Calculated properties

Compound	System	Method	Remark	Result
Si2H6 adsorbed on Si-terminated tetragonal WSi2(112) precovered with 16.9 F per nm²	1.24 nm² cell	r2SCAN+rVV10//rev-vdW-DF2	the same calculation in rev-vdW-DF2 missed its lab check on clean surfaces; the surface itself rearranges; the layer rearranges into a lower form than its reference; the layer has a lower arrangement that the search missed; may include a further rebuilding of the surface	ΔE_ads (negative for stable adsorption) -0.34 eV; E_ads − E_ads(clean surface), positive if weaker 0.04 eV
MoO2Cl2 adsorbed on germanium (100)-(2×1) with one SH and one H on every dimer, the SH groups lined up on the same side of the row	intact molecule, surface coverage 0.78 nm^-2	r2SCAN+rVV10	not checked against measurements	binding energy to the surface (negative if bound) -0.66 eV
HI on CO-precovered Mo(110) (12.5 CO/nm²)	1.12 nm² of surface per periodic cell	rev-vdW-DF2	this method missed its lab check on clean surfaces	ΔE_ads (negative for stable adsorption) -0.15 eV
CF2 adsorbate on a bare m-ZrO2(001) slab	intact molecule, surface coverage 0.93 nm^-2	ωB97M-V//r2SCAN+rVV10	not checked against measurements; the surface is metastable, as it has a lower form; at best metastable, as a reacted form is lower in r2SCAN+rVV10; a bond of the surface opens	binding energy to the surface (negative if bound) -0.84 eV
O2 adsorbed on hydroxylated α-Al2O3(0001), with 5.1 terminal OH and 5.1 bridging OH per nm²	coverage 0.73 per nm², intact	rev-vdW-DF2//r2SCAN+rVV10	not checked against measurements	binding energy to the surface (negative if bound) -0.07 eV
chd adsorbed on Ir(111) precovered with 6.8 Cl per nm²	1.03 nm² cell, chd: 1,3-cyclohexadiene	rev-vdW-DF2	this method missed its lab check on clean surfaces	ΔE_ads (negative for stable adsorption) -1.35 eV; E_ads − E_ads(clean surface), positive if weaker 1.17 eV
N2 on CO-precovered Ru(0001) (9.8 CO/nm²)	1.02 nm² of surface per periodic cell	optB88-vdW//rev-vdW-DF2	the same calculation in rev-vdW-DF2 missed its lab check on clean surfaces	ΔE_ads (negative for stable adsorption) -0.69 eV; E_ads − E_ads(clean surface), positive if weaker 0.04 eV
atomic Cl coadsorbed with a pre-existing N adlayer (5.4 atoms nm⁻²) on Si-terminated CoSi2(111)	1.12 nm² of surface per periodic cell	RPBE//rev-vdW-DF2	the same calculation in rev-vdW-DF2 missed its lab check on clean surfaces; the surface itself rearranges; the layer rearranges into a lower form than its reference; may include a further rebuilding of the surface; the layer is metastable	ΔE_ads (negative for stable adsorption) -2.89 eV; E_ads − E_ads(clean surface), positive if weaker -0.14 eV
AlH3(N(CH3)3) adsorbed on the Al/Ir-terminated (110) surface of IrAl, precovered with 2.9 PF3/nm²	1.02 nm² of surface per periodic cell	rev-vdW-DF2	this method missed its lab check on clean surfaces; a bond is so stretched that an adsorbate may be little more than its pieces; it may split as it lands	ΔE_ads (negative for stable adsorption) -3.29 eV; E_ads − E_ads(clean surface), positive if weaker 0.37 eV
Si3H8* on Mo3Si(110) (Si-terminated) with 5.9 I per nm² pre-adsorbed	1.35 nm² of surface per periodic cell	optB88-vdW//rev-vdW-DF2	the same calculation in rev-vdW-DF2 missed its lab check on clean surfaces; it may split as it lands	ΔE_ads (negative for stable adsorption) -0.50 eV
adsorbed CF2 on graphite(0001)	intact molecule, surface coverage 0.77 nm^-2	r2SCAN+rVV10	not checked against measurements	binding energy to the surface (negative if bound) -0.23 eV
Cu(hfac)(vtms) adsorbed on Al-terminated θ-CuAl2(001) precovered with 1.6 CH3CH(CH2)CH3 per nm²	1.83 nm² cell, hfac: hexafluoroacetylacetonate, vtms: vinyltrimethylsilane, SiC5H12	r2SCAN+rVV10//rev-vdW-DF2	the same calculation in rev-vdW-DF2 missed its lab check on clean surfaces; the layer has a lower arrangement that the search missed	ΔE_ads (negative for stable adsorption) -3.75 eV
AlI3 adsorbed on Al-terminated γ-TiAl(110) precovered with 17.5 Al per nm²	1.37 nm² cell	RPBE//rev-vdW-DF2	the same calculation in rev-vdW-DF2 missed its lab check on clean surfaces	ΔE_ads (negative for stable adsorption) -0.85 eV
Zr(NMe2)4 adsorbed on aminated monoclinic HfO2(001), with 3.8 bridging NH2 and 3.8 bridging OH per nm²	intact molecule, surface coverage 0.95 nm^-2	HSE06-D3//r2SCAN+rVV10	not checked against measurements; partly dissociated, with a bond stretched by over 18%; the surface is metastable, as it has a lower form	binding energy to the surface (negative if bound) -1.72 eV
SiH2Cl2 on Me-amd-precovered Ni/Si-terminated NiSi(111) (1.9 Me-amd/nm²)	1.54 nm² cell, Me-amd: N,N'-dimethylacetamidinate	rev-vdW-DF2	this method missed its lab check on clean surfaces; an adsorbed state may be short-lived; the search may have missed a lower arrangement of the layer	ΔE_ads (negative for stable adsorption) -0.57 eV
Al(CH3)3 adsorbed on Al-terminated RuAl(100) precovered with 1.9 PF3 per nm²	1.07 nm² cell	rev-vdW-DF2	this method missed its lab check on clean surfaces; an adsorbed state may be short-lived	ΔE_ads (negative for stable adsorption) -1.74 eV; E_ads − E_ads(clean surface), positive if weaker -0.25 eV
Sn(NMe2)4 adsorbed on a free monolayer of WS2	intact molecule, surface coverage 0.72 nm^-2	RPBE-D3//r2SCAN+rVV10	not checked against measurements	binding energy to the surface (negative if bound) -0.84 eV
SiMe3(NMe2) adsorbed on bare 4H-SiC(11-20)	intact molecule, surface coverage 0.93 nm^-2	RPBE-D3//r2SCAN+rVV10	the same calculation in r2SCAN+rVV10 missed its lab check; at best metastable, as a reacted form is lower in r2SCAN+rVV10	binding energy to the surface (negative if bound) -1.57 eV
adsorbed W(CO)6 on Si(111):CH3 with every surface Si site bearing one CH3	intact molecule, surface coverage 0.87 nm^-2	rev-vdW-DF2//r2SCAN+rVV10	not checked against measurements	binding energy to the surface (negative if bound) -0.28 eV
CoCp2 adsorbed on θ-TaN(0001), with a full layer of NH in the places of the next N	intact molecule, surface coverage 1.12 nm^-2	vdW-DF2	not checked against measurements; an idealized termination	binding energy to the surface (negative if bound) -0.52 eV
MoO2Cl2/fluorinated rutile-GeO2(110) (F_t 5.6 nm⁻², F_br 5.6 nm⁻²)	intact molecule, surface coverage 0.93 nm^-2	r2SCAN+rVV10	not checked against measurements; depends on the slab's thickness; at best metastable, as a reacted form is lower in r2SCAN+rVV10	binding energy to the surface (negative if bound) -0.50 eV
SiH3N(CH3)2 adsorbed on Si-terminated PtSi(011) (axes b < a < c) precovered with 3.8 CH3 per nm²	1.58 nm² of surface per periodic cell	optB88-vdW//rev-vdW-DF2	the same calculation in rev-vdW-DF2 missed its lab check on clean surfaces	ΔE_ads (negative for stable adsorption) -1.10 eV; E_ads − E_ads(clean surface), positive if weaker 0.33 eV
dicobalt hexacarbonyl tert-butylacetylene adsorbed on hydroxylated rutile SnO2(110), with 4.7 terminal OH and 4.7 bridging OH per nm²	intact molecule, surface coverage 0.78 nm^-2	r2SCAN+rVV10	not checked against measurements; depends on the slab's thickness	binding energy to the surface (negative if bound) -0.95 eV
OH on α-cristobalite SiO2(101) with 4.9 OCH3/nm²	intact molecule, surface coverage 0.61 nm^-2	RPBE-D3//r2SCAN+rVV10	not checked against measurements; at best metastable, as a reacted form is lower in r2SCAN+rVV10	binding energy to the surface (negative if bound) -0.22 eV